Calculated properties

cubic YMgRh4 [No. 216]; r2SCAN; volume 16.7 Å^3/atom
CuIrO2 [R-3m]; HSE06; theoretical direct gap Eg^dir 2.98 eV
hexagonal Th3IrBe2Al3 [No. 189]; r2SCAN; magnetization M 0.00 μ_B/atom
orthorhombic DyPdGa [No. 62]; r2SCAN, quasi-harmonic to first order; r2SCAN-calculated average linear thermal expansivity at room temperature 13.1 ppm/°C; r²SCAN mean coefficient of linear thermal expansion (CLTE) between 300 and 1000 K 13.5 ppm/°C; average Grüneisen parameter at room temperature (r2SCAN) 1.91; αV BT (300 K, r²SCAN) 4.00 MPa/K